Simulation summary

Compound  System  Functional  Remark  Result
clean TiN(100) surface  reaction [C8H17O3P]H* + MoCl5 → [C8H17O3P]MoCl4* + HCl at a full inhibitor layer of octylphosphonic acid (bound by OctPO3H2 → PC8H18O3* + ½ H2; 5.0 per nm²), 10 Pa gas pressure, 1.78 nm² cell  transition-state theory on rev-vdW-DF2//r²SCAN+rVV10  not checked against measurements; a higher saddle may lie on the way; the adsorbed precursor is ionized, so this holds only at about one per cell; with estimated vibrations  Arrhenius parameter E$_{a}$ for the rate constant from the adsorbed state at 400 °C 1.78 eV; log10 of the forward rate constant from the adsorbed state (s⁻¹) at 400 °C -2.5
amorphous WO$_{3}$ with 4.1 OH/nm² (model of the native oxide on W)  reaction [C4H9O3P]H* + MoO2Cl2 → [C4H9O3P]MoO2Cl* + HCl at a full inhibitor layer of butylphosphonic acid (bound by BuPO3H2 + OH* → PC4H10O3* + H2O; 1.4 per nm²), less one molecule per cell,, 10 Pa gas pressure, 1.46 nm² cell  transition-state theory on HSE06-D3(BJ)//r²SCAN+rVV10  not checked against measurements; a lower path may exist; from a constrained structure, not a true saddle; one patch of a glass that a learned potential made; the products lie above the transition state; with estimated vibrations  Arrhenius parameter E$_{a}$ for the rate constant from the adsorbed state at 400 °C 0.72 eV; log10 of the forward rate constant from the adsorbed state (s⁻¹) at 400 °C 7.8; log10 of the reaction probability at 400 °C -3.3
bare copper(111)  reaction [C6H6N]* + Hf(MeCp)2Me(OMe) → Me* + [C6H6N]Hf(MeCp)2(OMe) (Hf(MeCp)2Me(OMe) = methoxo(methyl)bis(methylcyclopentadienyl)hafnium) at a full inhibitor layer of aniline (bound by aniline → C6H6N* + ½ H2; 5.4 per nm²), less one molecule per cell,, 10 Pa gas pressure, 1.48 nm² cell  transition-state theory on rev-vdW-DF2//r²SCAN+rVV10  not checked against measurements; a surface atom is drawn up, over an unknown barrier; from a constrained structure, not a true saddle; the top may be a constrained point on the way into the layer; with estimated vibrations  Arrhenius parameter E$_{a}$ for the rate constant from the adsorbed state at 250 °C 2.16 eV; log10 of the forward rate constant from the adsorbed state (s⁻¹) at 250 °C -9.2; log10(k_−1/s⁻¹) for the reverse step at 250 °C 3.5; log10 of the reaction probability at 250 °C -23.8
methylated amorphous SiO$_{2}$ as a model for SiOCH, with 2.8 Si–CH$_{3}$ nm⁻² and 1.4 OH nm⁻²  reaction O-H* + Ir(MeCp)(chd) → O-Ir(MeCp)(chd·H)* (Ir(MeCp)(chd) = (1,3-cyclohexadiene)(methylcyclopentadienyl)iridium), 10 Pa gas pressure, 1.45 nm² cell  transition-state theory on ωB97M-V//r²SCAN+rVV10  r2SCAN+rVV10 missed its lab check on sticking probabilities; one patch of a glass that a learned potential made; the slab may have a lower form  Arrhenius parameter E$_{a}$ for the rate constant from the adsorbed state at 250 °C 1.47 eV; log10 of the forward rate constant from the adsorbed state (s⁻¹) at 250 °C -2.8; log10(k_−1/s⁻¹) for the reverse step at 250 °C 2.1; log₁₀ of the forward reaction rate per surface site (s⁻¹) at 250 °C, back reaction ignored -9.2
bare cobalt(0001)  reaction [C4H9S]* + MoCl5 → Cl* + [C4H9S]MoCl4 at a full inhibitor layer of butanethiol (bound by BuSH → C4H9S* + ½ H2; 6.1 per nm²), 10 Pa gas pressure, 1.47 nm² cell  transition-state theory on r²SCAN+rVV10  not checked against measurements; a higher saddle may lie on the way; an inhibitor lifts off the surface, over an unknown barrier; from a constrained structure, not a true saddle; includes a rearrangement of the surface; the adsorbed precursor is ionized, so this holds only at about one per cell; the top may be a constrained point on the way into the layer; with estimated vibrations  Arrhenius parameter E$_{a}$ for the rate constant from the adsorbed state at 400 °C 2.15 eV; base-10 logarithm of the Arrhenius A factor for reaction from the adsorbed precursor state in s⁻¹ at 400 °C 12.1; log10 of the forward rate constant from the adsorbed state (s⁻¹) at 400 °C -4.0
amorphous HfO$_{2}$ surface bearing 6.7 OH groups per nm²  reaction O-H* + HfCl4 → O-HfCl3* + HCl at a full inhibitor layer of trichloro(propyl)silane (bound by Si(nPr)Cl3 + H* → SiC3H7Cl2* + HCl; 2.5 per nm²), less one molecule per cell,, 10 Pa gas pressure, 1.19 nm² cell  transition-state theory on ωB97M-V//r²SCAN+rVV10  not checked against measurements; one patch of a glass that a learned potential made; with estimated vibrations  Arrhenius parameter E$_{a}$ for the rate constant from the adsorbed state at 250 °C 1.06 eV; log10 of the forward rate constant from the adsorbed state (s⁻¹) at 250 °C 2.9; log10(k_−1/s⁻¹) for the reverse step at 250 °C 8.3; E$_{A}$ (Arrhenius) for volatile product desorption at 250 °C 0.18 eV; lg(k$_{des}$/s⁻¹) for gaseous product desorption, T = 250 °C 12.5; log10 of the reaction probability at 250 °C 0.0
amorphous Ta$_{2}$O$_{5}$ surface bearing 4.7 OH groups per nm²  reaction [C2H5O]* + MoCl5 → Cl* + [C2H5O]MoCl4 at a full inhibitor layer of ethanol (bound by EtOH + OH* → C2H5O* + H2O; 4.7 per nm²), less one molecule per cell,, 10 Pa gas pressure, 1.27 nm² cell  transition-state theory on HSE06-D3(BJ)//r²SCAN+rVV10  not checked against measurements; from a constrained structure, not a true saddle; one patch of a glass that a learned potential made; the slab has a lower form; the top may be a constrained point on the way into the layer; with estimated vibrations  Arrhenius parameter E$_{a}$ for the rate constant from the adsorbed state at 400 °C 0.87 eV; log10 of the forward rate constant from the adsorbed state (s⁻¹) at 400 °C 5.4
amorphous Al$_{2}$O$_{3}$ surface bearing 7.2 OH groups per nm²  reaction O-H* + MoO2(acac)2 → O-MoO2(acac)* + Hacac (MoO2(acac)2 = bis(acetylacetonato)dioxomolybdenum) at a full inhibitor layer of bis(dimethylamino)dimethylsilane (bound by SiMe2(NMe2)2 + H* → SiC4H12N* + C2H7N; 1.8 per nm²), 10 Pa gas pressure, 1.11 nm² cell  transition-state theory on HSE06-D3(BJ)//r²SCAN+rVV10  not checked against measurements; a higher saddle may lie on the way; an unconfirmed saddle; crowded by its periodic images; one patch of a glass that a learned potential made; the slab has a lower form; with estimated vibrations  Arrhenius parameter E$_{a}$ for the rate constant from the adsorbed state at 250 °C 0.86 eV; log10 of the forward rate constant from the adsorbed state (s⁻¹) at 250 °C 1.7
bare tungsten(110)  reaction Hf(NMe2)4 → C8H23HfN4* + H* (by C-H scission; Hf(NMe2)4 = tetrakis(dimethylamido)hafnium) at a full inhibitor layer of (3-aminopropyl)triethoxysilane (bound by APTES → SiC7H18NO2* + C2H5O*; 1.3 per nm²), less one molecule per cell,, 10 Pa gas pressure, 1.48 nm² cell  transition-state theory on optB88-vdW//r²SCAN+rVV10  not checked against measurements; an unconfirmed saddle; with estimated vibrations  Arrhenius parameter E$_{a}$ for the rate constant from the adsorbed state at 250 °C 0.65 eV; log10 of the forward rate constant from the adsorbed state (s⁻¹) at 250 °C 6.8; log10(k_−1/s⁻¹) for the reverse step at 250 °C 1.9; log10 of the reaction probability at 250 °C 0.0
bare ruthenium(10$\bar{1}$0)  reaction HfCl4 → HfCl3* + Cl* at a full inhibitor layer of (dimethylamino)trimethylsilane (bound by SiMe3(NMe2) → SiC5H14N* + ½ H2; 2.2 per nm²), less one molecule per cell,, 10 Pa gas pressure, 0.92 nm² cell  transition-state theory on rev-vdW-DF2//r²SCAN+rVV10  not checked against measurements; its electronic state is in doubt; r2SCAN+rVV10's magnetism here may be an artefact; with estimated vibrations  Arrhenius parameter E$_{a}$ for the rate constant from the adsorbed state at 250 °C 0.25 eV; log10 of the forward rate constant from the adsorbed state (s⁻¹) at 250 °C 10.7; log10(k_−1/s⁻¹) for the reverse step at 250 °C 10.0; log₁₀ of the forward reaction rate per surface site (s⁻¹) at 250 °C, back reaction ignored 4.1
hydroxylated monoclinic ZrO2(-111), with 4.5 bridging OH per nm², carrying the product of O-H* + Mo(NMe2)4 → O-Mo(NMe2)3* + HNMe2  reaction Mo(NMe2)3* + H2 → MoH(NMe2)2* + HNMe2 (with further changes of bonds), 10 Pa gas pressure, 1.33 nm² cell  transition-state theory on HSE06-D3(BJ)//r²SCAN+rVV10  not checked against measurements; a barrierless path may exist; a bond of the adsorbed molecule is much longer than in the gas; includes a rearrangement of the surface; the precursor's own reaction is doubtful  Arrhenius parameter E$_{a}$ for the rate constant from the adsorbed state at 250 °C 0.66 eV; log10 of the forward rate constant from the adsorbed state (s⁻¹) at 250 °C 6.7
bare cubic TaN(100), distorted  reaction Hf(NEtMe)4 → C12H31HfN4* + H* (by C-H scission, on the surface's metal atoms; Hf(NEtMe)4 = tetrakis(ethylmethylamido)hafnium), 1.54 nm² cell, gas at 10 Pa  transition-state theory on rev-vdW-DF2//r²SCAN+rVV10  this method missed its lab check on sticking probabilities; a structure isn't fully relaxed; its electronic state is in doubt; the ideal slab's distortion is peculiar to this cell; with estimated vibrations  Arrhenius parameter E$_{a}$ for the rate constant from the adsorbed state at 250 °C 0.96 eV; log10 of the forward rate constant from the adsorbed state (s⁻¹) at 250 °C 3.8; log10(k_−1/s⁻¹) for the reverse step at 250 °C -3.8; log10 of the reaction probability at 250 °C 0.0
Si(100)-(2×1), with one H on each dimer atom, carrying the product of Ru(chd)(CO)3 → Ru(chd)(CO)2* + CO  reaction RuH(chd)(CO)2* + H2 → RuH(chd)(CO)(H2)* + CO, 10 Pa gas pressure, 1.18 nm² cell  transition-state theory on r²SCAN+rVV10  not checked against measurements; an unconfirmed saddle; other bonds change too; the saddle may be that of another motion; with estimated vibrations  Arrhenius parameter E$_{a}$ for the rate constant from the adsorbed state at 250 °C 1.84 eV; base-10 logarithm of the Arrhenius A factor for reaction from the adsorbed precursor state in s⁻¹ at 250 °C 9.8; log10 of the forward rate constant from the adsorbed state (s⁻¹) at 250 °C -8.0; log10(k_−1/s⁻¹) for the reverse step at 250 °C 10.1; log10 of the reaction probability at 250 °C -20.7
bare iridium(111)  reaction MoO2Cl2 → MoO2Cl* + Cl* at a full inhibitor layer of aniline (bound by aniline → aniline*; 1.3 per nm²), less one molecule per cell,, 10 Pa gas pressure, 1.59 nm² cell  transition-state theory on optB88-vdW//r²SCAN+rVV10  not checked against measurements; an unconfirmed saddle; with estimated vibrations  Arrhenius parameter E$_{a}$ for the rate constant from the adsorbed state at 400 °C 0.53 eV; log10 of the forward rate constant from the adsorbed state (s⁻¹) at 400 °C 9.2; log10(k_−1/s⁻¹) for the reverse step at 400 °C 7.9; log₁₀ of the forward reaction rate per surface site (s⁻¹) at 400 °C, back reaction ignored 4.2
amorphous MoO3 with 4.1 OH per nm² (a model of molybdenum's native oxide), carrying the product of O-H* + MoO2(acac)2 → O-MoO2(acac)* + Hacac  reaction MoO2(acac)* + H2 → MoHO2* + Hacac, 10 Pa gas pressure, 1.46 nm² cell  transition-state theory on HSE06-D3(BJ)//r²SCAN+rVV10  not checked against measurements; from a constrained structure, not a true saddle; one patch of a glass that a learned potential made; the precursor's own reaction is doubtful; with estimated vibrations  Arrhenius parameter E$_{a}$ for the rate constant from the adsorbed state at 250 °C 1.53 eV; log10 of the forward rate constant from the adsorbed state (s⁻¹) at 250 °C -3.5; log10 of the reaction probability at 250 °C -17.6
(0001) surface of wurtzite CoO bearing 5.7 bridging OH groups per square nanometre, representing cobalt native oxide  reaction O-[C3H9Si]* + HfCl4 → O-HfCl3* + [C3H9Si]Cl at a full inhibitor layer of (dimethylamino)trimethylsilane (bound by SiMe3(NMe2) + H* → SiC3H9* + C2H7N; 2.8 per nm²), 10 Pa gas pressure, 1.40 nm² cell  transition-state theory on HSE06-D3(BJ)//r²SCAN+rVV10  not checked against measurements; with estimated vibrations  Arrhenius parameter E$_{a}$ for the rate constant from the adsorbed state at 250 °C 0.95 eV; log10 of the forward rate constant from the adsorbed state (s⁻¹) at 250 °C 0.9; log10 of the reaction probability at 250 °C -12.4
bare platinum(111)  reaction C5H4N* + H2O → pyridine + OH* at a full inhibitor layer of pyridine (bound by pyridine → C5H4N* + ½ H2; 4.2 per nm²), 10 Pa gas pressure, 1.67 nm² cell  transition-state theory on rev-vdW-DF2//r²SCAN+rVV10  r2SCAN+rVV10 missed its lab check on layers' densities and losses  Arrhenius parameter E$_{a}$ for the rate constant from the adsorbed state at 250 °C 1.51 eV; log10 of the forward rate constant from the adsorbed state (s⁻¹) at 250 °C -3.7; log10(k_−1/s⁻¹) for the reverse step at 250 °C 9.1; log10 of the reaction probability at 250 °C -16.9
non-crystalline TiO$_{2}$ (OH coverage 4.1 nm⁻²) carrying the adduct of O-H* + Ru(cymene)(chd) → O-Ru(cymene)(chd·H)*  reaction Ru(cymene)(chd·H)* + H2 → RuH(cymene)* + chd·H2, 10 Pa gas pressure, 1.46 nm² cell  transition-state theory on optB88-vdW//r²SCAN+rVV10  not checked against measurements; a lower path may exist; an approximate top, which may be no true saddle; one patch of a glass that a learned potential made  Arrhenius parameter E$_{a}$ for the rate constant from the adsorbed state at 250 °C 1.12 eV; log10 of the forward rate constant from the adsorbed state (s⁻¹) at 250 °C -0.3; log10(k_−1/s⁻¹) for the reverse step at 250 °C 5.5; log10 of the reaction probability at 250 °C -13.1
bare Mo(110)  reaction MoF6 → MoF4* + F* + F* at a full inhibitor layer of butanal (bound by butanal → C4H7O* + ½ H2; 5.9 per nm²), less one molecule per cell,, 1.54 nm² cell, gas at 10 Pa  transition-state theory on rev-vdW-DF2//r²SCAN+rVV10  not checked against measurements; from a constrained structure, not a true saddle; the adsorbed precursor is ionized, so this holds only at about one per cell; the inhibitors move aside, over an unknown barrier; the rate leaves out the wait in a deeper state, so may be far too fast; the top may be a constrained point on the way into the layer; with estimated vibrations  Arrhenius parameter E$_{a}$ for the rate constant from the adsorbed state at 400 °C 0.70 eV; log10 of the forward rate constant from the adsorbed state (s⁻¹) at 400 °C 6.9